Calculated properties

the second transition state in the aqueous oxidation of the Ge-H bond of Ge(GeH3)2F-H (a cluster model of germanium) by HO2⁻ (3 further explicit waters, etchant at 1 mol/L, multistep oxidation; at this point: H-O forms, Ge-H breaks, O-O breaks and H transfer) was studied in ωB97M-V/SMD//B3LYP-D4 (remark: probably too high, as this functional overestimates saddles with a long O-O bond), where its Ge-H Wiberg bond order (bond to the leaving group) equals 0.55, its intrinsic atomic orbital charge on the central Ge equals 0.77 e and its intrinsic atomic orbital charge on the leaving H equals -0.10 e.

Within ωB97M-V/SMD//B3LYP-D4, the transition state in the aqueous cleavage of the Ge-H bond of GeH(GeH3)2-H (a cluster model of germanium) by HF2⁻ with NH4⁺ (3 further explicit waters, etchant at 1 mol/L, its parts already together, direct path with no adduct; at this point: 2 Ge-F bonds form, Ge-H breaks and H transfer) is found to have a Ge-H Wiberg bond order (bond to the leaving group) of 0.34, an intrinsic atomic orbital charge on the central Ge of 0.42 e and an intrinsic atomic orbital charge on the leaving H of -0.23 e.

the second transition state in the aqueous cleavage of the Ge-H bond of Ge(SiH3)(OH)2-H (a cluster model of SiGe) by water (3 further explicit waters, in pure water, associative path; at this point: Ge-H breaks and H transfer) was studied in ωB97M-V/SMD//B3LYP-D4, where its Ge-H Wiberg bond order (bond to the leaving group) equals 0.37, its intrinsic atomic orbital charge on the central Ge equals 1.19 e and its intrinsic atomic orbital charge on the leaving H equals -0.27 e.

the second intermediate in the aqueous cleavage of the Ge-H bond of Ge(SiH3)F2-H (a cluster model of SiGe) by HF2⁻ (3 further explicit waters, etchant at 1 mol/L, associative path; at this point: adduct) was studied in ωB97M-V/SMD//B3LYP-D4, where its Ge-H Wiberg bond order (bond to the leaving group) equals 0.86, its intrinsic atomic orbital charge on the central Ge equals 1.15 e and its intrinsic atomic orbital charge on the leaving H equals -0.16 e.

Within ωB97M-V/SMD//B3LYP-D4, the transition state in the aqueous cleavage of the Ge-H bond of GeH(GeH3)2-H (a cluster model of germanium) by two HF (3 further explicit waters, etchant at 1 mol/L, its parts already together, direct path with no adduct; at this point: Ge-F forms, Ge-H breaks and 4 H transfers) is found to have a Ge-H Wiberg bond order (bond to the leaving group) of 0.41, an intrinsic atomic orbital charge on the central Ge of 0.38 e, an intrinsic atomic orbital charge on the leaving H of -0.17 e and a Ge-F Wiberg bond order (forming bond) of 0.23.

Within ωB97M-V/SMD//B3LYP-D4, aqueous-phase GeF3-H (before any attack on the bond shown by the dash) is found to have a Ge-H Wiberg bond order (bond to the leaving group) of 0.90, an intrinsic atomic orbital charge on the central Ge of 1.72 e, an intrinsic atomic orbital charge on the leaving H of -0.04 e, a HOMO energy of -13.341 eV and a LUMO energy (may be a diffuse state) of 0.896 eV.

Within ωB97M-V/SMD//B3LYP-D4, the transition state in the aqueous cleavage of the Ge-H bond of Ge(GeH3)3-H (a cluster model of germanium) by water (3 further explicit waters, in pure water, direct path with no adduct; at this point: Ge-O forms, Ge-H breaks and 4 H transfers) is found to have a Ge-H Wiberg bond order (bond to the leaving group) of 0.52, an intrinsic atomic orbital charge on the central Ge of 0.24 e, an intrinsic atomic orbital charge on the leaving H of -0.30 e and a Ge-O Wiberg bond order (forming bond) of 0.35.

Within ωB97M-V/SMD//B3LYP-D4, the first transition state in the aqueous cleavage of the Ge-H bond of GeH(GeH3)(OH)-H (a cluster model of germanium) by OH⁻ (3 further explicit waters, etchant at 1 mol/L, associative path; at this point: Ge-O forms and H transfer) is found to have a Ge-H Wiberg bond order (bond to the leaving group) of 0.93, an intrinsic atomic orbital charge on the central Ge of 0.69 e, an intrinsic atomic orbital charge on the leaving H of -0.12 e and a Ge-O Wiberg bond order (forming bond) of 0.13.

Within ωB97M-V/SMD//B3LYP-D4, the transition state in the aqueous oxidation of the Ge-H bond of GeH(GeH3)2-H (a cluster model of germanium) by H2O2 (2 further explicit waters, etchant at 1 mol/L, one-step oxidation; at this point: Ge-O forms, H-O forms, Ge-H breaks, O-O breaks and 3 H transfers) (remark: probably too high, as this functional overestimates saddles with a long O-O bond) is found to have a Ge-H Wiberg bond order (bond to the leaving group) of 0.61, an intrinsic atomic orbital charge on the central Ge of 0.19 e, an intrinsic atomic orbital charge on the leaving H of 0.05 e and a Ge-O Wiberg bond order (forming bond) of 0.13.

the first intermediate in the aqueous cleavage of the Ge-H bond of Ge(OH)3-H by F⁻ (3 further explicit waters, etchant at 1 mol/L, associative path; at this point: adduct) was studied in ωB97M-V/SMD//B3LYP-D4, where its Ge-H Wiberg bond order (bond to the leaving group) equals 0.85, its intrinsic atomic orbital charge on the central Ge equals 1.49 e, its intrinsic atomic orbital charge on the leaving H equals -0.15 e and its Ge-F Wiberg bond order (new bond) equals 0.41.

the second transition state in the aqueous cleavage of the Ge-H bond of Ge(OH)3-H by F⁻ (3 further explicit waters, etchant at 1 mol/L, associative path; at this point: Ge-H breaks) was studied in ωB97M-V/SMD//B3LYP-D4, where its Ge-H Wiberg bond order (bond to the leaving group) equals 0.08, its intrinsic atomic orbital charge on the central Ge equals 1.78 e and its intrinsic atomic orbital charge on the leaving H equals -0.46 e.

Within ωB97M-V/SMD//B3LYP-D4, the second transition state in the aqueous oxidation of the Ge-H bond of GeF3-H by HO2⁻ (3 further explicit waters, etchant at 1 mol/L, multistep oxidation; at this point: 4 H transfers) is found to have a Ge-H Wiberg bond order (bond to the leaving group) of 0.86, an intrinsic atomic orbital charge on the central Ge of 1.61 e and an intrinsic atomic orbital charge on the leaving H of -0.12 e.

the transition state in the aqueous cleavage of the Ge-H bond of Ge(GeH3)2(OH)-H (a cluster model of germanium) by HF (3 further explicit waters, etchant at 1 mol/L, direct path with no adduct; at this point: Ge-F forms, Ge-H breaks and H transfer) was studied in ωB97M-V/SMD//B3LYP-D4, where its Ge-H Wiberg bond order (bond to the leaving group) equals 0.42, its intrinsic atomic orbital charge on the central Ge equals 0.81 e, its intrinsic atomic orbital charge on the leaving H equals -0.28 e and its Ge-F Wiberg bond order (forming bond) equals 0.41.

the transition state in the aqueous oxidation of the Ge-H bond of GeH2(GeH3)-H (a cluster model of germanium) by HO2⁻ (3 further explicit waters, etchant at 1 mol/L, one-step oxidation; at this point: Ge-O forms, H-O forms, Ge-H breaks and O-O breaks) was studied in ωB97M-V/SMD//B3LYP-D4 (remark: probably too high, as this functional overestimates saddles with a long O-O bond), where its Ge-H Wiberg bond order (bond to the leaving group) equals 0.60, its intrinsic atomic orbital charge on the central Ge equals 0.28 e, its intrinsic atomic orbital charge on the leaving H equals 0.08 e and its Ge-O Wiberg bond order (forming bond) equals 0.19.

the first transition state in the aqueous cleavage of the Ge-H bond of GeH(SiH3)(OH)-H (a cluster model of SiGe) by HF (3 further explicit waters, etchant at 1 mol/L, associative path; at this point: Ge-F forms and 4 H transfers) was studied in ωB97M-V/SMD//B3LYP-D4, where its Ge-H Wiberg bond order (bond to the leaving group) equals 0.93, its intrinsic atomic orbital charge on the central Ge equals 0.65 e, its intrinsic atomic orbital charge on the leaving H equals -0.12 e and its Ge-F Wiberg bond order (forming bond) equals 0.25.

Within ωB97M-V/SMD//B3LYP-D4, the first intermediate in the aqueous cleavage of the Ge-H bond of Ge(GeH3)(OH)2-H (a cluster model of germanium) by OH⁻ (3 further explicit waters, etchant at 1 mol/L, associative path; at this point: adduct) is found to have a Ge-H Wiberg bond order (bond to the leaving group) of 0.88, an intrinsic atomic orbital charge on the central Ge of 1.04 e and an intrinsic atomic orbital charge on the leaving H of -0.14 e.